Computed values

Crystal, Case, Method, Remark, "Transition-state energy for polarization switching, relative to the initial polar state [meV per formula unit]"
polar o-Hf0.5Zr0.5O2 with 18.8% of the cations replaced by Ce, "0 GPa, one Hf13Zr13Ce6O64 quasirandom supercell, lowest of the unconstrained ferroelectric switching paths found, 32 formula units", r²SCAN+rVV10, not checked against measurements, 19.5
wurtzite GaN with 8.33% Sr and 8.33% Zr on the cation sublattice, "σ = 0, Ga40Sr4Zr4N48 SQS (one configuration), homogeneous P reversal, wurtzite → h-BN-like → inverted wurtzite", HSE06 on r²SCAN+rVV10 geometries, not checked against measurements, 385.9
wurtzite AlN doped with 8.33% Lu on the cation sites, "(0001) film, -2% biaxial strain, one Al44Lu4N48 SQS, lowest-barrier unconstrained switching path found, 48 f.u.", r2SCAN, not checked against measurements, 78.3
"Ga,Sc-codoped polar orthorhombic (Pca2_1) ZrO2 with Ga on 3.12% and Sc on 3.12% of the cation sites and compensating vacancies on 1.56% of the O sites", "0 GPa, one Zr30GaScO63 quasirandom supercell, lowest of the unconstrained ferroelectric switching paths found, 32 formula units", HSE06 on r²SCAN+rVV10 geometries, not checked against measurements, 27.9